Simulation summary

According to PBE+D3(BJ), rhombohedral gallium telluride [R3m] has a lowest zone-centre optic mode frequency (negative when imaginary) of 44.57 cm-1.